When FeGeF6 (space group No. 2) is calculated with r2SCAN+U, the root-mean-square displacement of Fe along one axis at 0 K is 0.044 angstrom, the root-mean-square displacement of Ge along one axis at 0 K is 0.037 angstrom and the root-mean-square displacement of F along one axis at 0 K is 0.064 angstrom.
When LaCr2Al20 (space group No. 227) is calculated with r²SCAN, the root-mean-square displacement of La along one axis at 0 K is 0.033 angstrom, the root-mean-square displacement of Cr along one axis at 0 K is 0.040 angstrom and the root-mean-square displacement of Al along one axis at 0 K is 0.056 angstrom.
When breyite (CaSiO3) (space group No. 2) is calculated with r²SCAN, the root-mean-square displacement of Ca along one axis at 0 K is 0.049 angstrom, the root-mean-square displacement of Si along one axis at 0 K is 0.042 angstrom and the root-mean-square displacement of O along one axis at 0 K is 0.057 angstrom.
When TlSn2Cl5 (space group No. 140) is calculated with r2SCAN+rVV10, the root-mean-square displacement of Tl along one axis at 0 K is 0.049 angstrom, the root-mean-square displacement of Sn along one axis at 0 K is 0.053 angstrom and the root-mean-square displacement of Cl along one axis at 0 K is 0.066 angstrom.
We ran r2SCAN+U+rVV10 on MoF5 (space group No. 57) and found that its root-mean-square displacement of Mo along one axis at 0 K is 0.044 angstrom and its root-mean-square displacement of F along one axis at 0 K is 0.077 angstrom.
When MgSi(BO3)2 (space group No. 148) is calculated with r²SCAN, the root-mean-square displacement of Mg along one axis at 0 K is 0.050 angstrom, the root-mean-square displacement of Si along one axis at 0 K is 0.039 angstrom, the root-mean-square displacement of B along one axis at 0 K is 0.049 angstrom and the root-mean-square displacement of O along one axis at 0 K is 0.048 angstrom.
When ordered Ga0.5Al1.5O3 (space group No. 148) is calculated with r²SCAN, the root-mean-square displacement of Ga along one axis at 0 K is 0.034 angstrom, the root-mean-square displacement of Al along one axis at 0 K is 0.041 angstrom and the root-mean-square displacement of O along one axis at 0 K is 0.048 angstrom.
When La2Pt2O5 (space group No. 84) is calculated with r²SCAN, the root-mean-square displacement of La along one axis at 0 K is 0.032 angstrom, the root-mean-square displacement of Pt along one axis at 0 K is 0.027 angstrom and the root-mean-square displacement of O along one axis at 0 K is 0.053 angstrom.
We ran r2SCAN+U on α-MnSO4 and found that its root-mean-square displacement of Mn along one axis at 0 K is 0.047 angstrom, its root-mean-square displacement of S along one axis at 0 K is 0.042 angstrom and its root-mean-square displacement of O along one axis at 0 K is 0.061 angstrom.
We ran r²SCAN on CuAl2Cr3S8 (space group R3m) and found that its root-mean-square displacement of Cu along one axis at 0 K is 0.047 angstrom, its root-mean-square displacement of Al along one axis at 0 K is 0.050 angstrom, its root-mean-square displacement of Cr along one axis at 0 K is 0.041 angstrom and its root-mean-square displacement of S along one axis at 0 K is 0.047 angstrom.
We ran r2SCAN+rVV10 on Ba6SeS5 (space group No. 12) and found that its root-mean-square displacement of Ba along one axis at 0 K is 0.040 angstrom, its root-mean-square displacement of Se along one axis at 0 K is 0.046 angstrom and its root-mean-square displacement of S along one axis at 0 K is 0.057 angstrom.
When AlF3 (space group Cmcm) is calculated with r²SCAN, the root-mean-square displacement of Al along one axis at 0 K is 0.042 angstrom and the root-mean-square displacement of F along one axis at 0 K is 0.058 angstrom.
We ran r²SCAN on Sc3GaN (space group Pm-3m) and found that its root-mean-square displacement of Sc along one axis at 0 K is 0.044 angstrom, its root-mean-square displacement of Ga along one axis at 0 K is 0.043 angstrom and its root-mean-square displacement of N along one axis at 0 K is 0.051 angstrom.
We ran r²SCAN on NaTi2(PO4)3 (space group No. 167) and found that its root-mean-square displacement of Na along one axis at 0 K is 0.074 angstrom, its root-mean-square displacement of Ti along one axis at 0 K is 0.039 angstrom, its root-mean-square displacement of P along one axis at 0 K is 0.039 angstrom and its root-mean-square displacement of O along one axis at 0 K is 0.061 angstrom.
When La3BeCrS7 (space group P63) is calculated with r²SCAN, the root-mean-square displacement of La along one axis at 0 K is 0.038 angstrom, the root-mean-square displacement of Be along one axis at 0 K is 0.070 angstrom, the root-mean-square displacement of Cr along one axis at 0 K is 0.042 angstrom and the root-mean-square displacement of S along one axis at 0 K is 0.052 angstrom.
When Bi2WO6 (space group Pca21) is calculated with r²SCAN, the root-mean-square displacement of Bi along one axis at 0 K is 0.032 angstrom, the root-mean-square displacement of W along one axis at 0 K is 0.027 angstrom and the root-mean-square displacement of O along one axis at 0 K is 0.059 angstrom.
We ran r²SCAN on CaCrO4 (space group No. 88) and found that its root-mean-square displacement of Ca along one axis at 0 K is 0.050 angstrom, its root-mean-square displacement of Cr along one axis at 0 K is 0.039 angstrom and its root-mean-square displacement of O along one axis at 0 K is 0.061 angstrom.
We ran r2SCAN+U on Zn2Al3CrO8 (space group R-3m) and found that its root-mean-square displacement of Zn along one axis at 0 K is 0.038 angstrom, its root-mean-square displacement of Al along one axis at 0 K is 0.042 angstrom, its root-mean-square displacement of Cr along one axis at 0 K is 0.034 angstrom and its root-mean-square displacement of O along one axis at 0 K is 0.048 angstrom.
We ran r2SCAN+rVV10 on PrCoSi (space group No. 129) and found that its root-mean-square displacement of Pr along one axis at 0 K is 0.034 angstrom, its root-mean-square displacement of Co along one axis at 0 K is 0.040 angstrom and its root-mean-square displacement of Si along one axis at 0 K is 0.048 angstrom.
We ran r2SCAN+rVV10 on BaAl2Se2S2 (space group No. 66) and found that its root-mean-square displacement of Ba along one axis at 0 K is 0.042 angstrom, its root-mean-square displacement of Al along one axis at 0 K is 0.053 angstrom, its root-mean-square displacement of Se along one axis at 0 K is 0.045 angstrom and its root-mean-square displacement of S along one axis at 0 K is 0.055 angstrom.
When BiInTe (space group No. 62) is calculated with r2SCAN+rVV10, the root-mean-square displacement of Bi along one axis at 0 K is 0.039 angstrom, the root-mean-square displacement of In along one axis at 0 K is 0.045 angstrom and the root-mean-square displacement of Te along one axis at 0 K is 0.042 angstrom.
When 2H-MoSeS (space group No. 186) is calculated with r2SCAN+rVV10, the root-mean-square displacement of Mo along one axis at 0 K is 0.032 angstrom, the root-mean-square displacement of Se along one axis at 0 K is 0.037 angstrom and the root-mean-square displacement of S along one axis at 0 K is 0.045 angstrom.
We ran r²SCAN on GdCu4Ag (space group No. 216) and found that its root-mean-square displacement of Gd along one axis at 0 K is 0.033 angstrom, its root-mean-square displacement of Cu along one axis at 0 K is 0.044 angstrom and its root-mean-square displacement of Ag along one axis at 0 K is 0.041 angstrom.
When NbOBr3 (space group No. 113) is calculated with r2SCAN+rVV10, the root-mean-square displacement of Nb along one axis at 0 K is 0.039 angstrom, the root-mean-square displacement of O along one axis at 0 K is 0.063 angstrom and the root-mean-square displacement of Br along one axis at 0 K is 0.052 angstrom.
When Ba2HfSe2S2 (space group I4/mmm) is calculated with r2SCAN+rVV10, the root-mean-square displacement of Ba along one axis at 0 K is 0.042 angstrom, the root-mean-square displacement of Hf along one axis at 0 K is 0.032 angstrom, the root-mean-square displacement of Se along one axis at 0 K is 0.048 angstrom and the root-mean-square displacement of S along one axis at 0 K is 0.056 angstrom.
We ran r²SCAN on RbHgF5 (space group C2/m) and found that its root-mean-square displacement of Rb along one axis at 0 K is 0.056 angstrom, its root-mean-square displacement of Hg along one axis at 0 K is 0.039 angstrom and its root-mean-square displacement of F along one axis at 0 K is 0.079 angstrom.
We ran r2SCAN+rVV10 on BaSr2As2 (space group No. 164) and found that its root-mean-square displacement of Ba along one axis at 0 K is 0.044 angstrom, its root-mean-square displacement of Sr along one axis at 0 K is 0.047 angstrom and its root-mean-square displacement of As along one axis at 0 K is 0.047 angstrom.
When YSi3 (space group No. 139) is calculated with r²SCAN, the root-mean-square displacement of Y along one axis at 0 K is 0.040 angstrom and the root-mean-square displacement of Si along one axis at 0 K is 0.053 angstrom.
When ordered Ba3.5Ca0.5IrO6 (space group No. 155) is calculated with r²SCAN, the root-mean-square displacement of Ba along one axis at 0 K is 0.037 angstrom, the root-mean-square displacement of Ca along one axis at 0 K is 0.046 angstrom, the root-mean-square displacement of Ir along one axis at 0 K is 0.027 angstrom and the root-mean-square displacement of O along one axis at 0 K is 0.060 angstrom.
We ran r²SCAN on CaSmCuO3Cl (space group P4/nmm) and found that its root-mean-square displacement of Ca along one axis at 0 K is 0.051 angstrom, its root-mean-square displacement of Sm along one axis at 0 K is 0.032 angstrom, its root-mean-square displacement of Cu along one axis at 0 K is 0.039 angstrom, its root-mean-square displacement of O along one axis at 0 K is 0.059 angstrom and its root-mean-square displacement of Cl along one axis at 0 K is 0.059 angstrom.
We ran r2SCAN+U on Cr2MoSiO6 (space group No. 1) and found that its root-mean-square displacement of Cr along one axis at 0 K is 0.038 angstrom, its root-mean-square displacement of Mo along one axis at 0 K is 0.031 angstrom, its root-mean-square displacement of Si along one axis at 0 K is 0.040 angstrom and its root-mean-square displacement of O along one axis at 0 K is 0.050 angstrom.
We ran r2SCAN+rVV10 on Sn(SCN)F (space group No. 62) and found that its root-mean-square displacement of Sn along one axis at 0 K is 0.047 angstrom, its root-mean-square displacement of C along one axis at 0 K is 0.071 angstrom, its root-mean-square displacement of N along one axis at 0 K is 0.087 angstrom, its root-mean-square displacement of S along one axis at 0 K is 0.069 angstrom and its root-mean-square displacement of F along one axis at 0 K is 0.073 angstrom.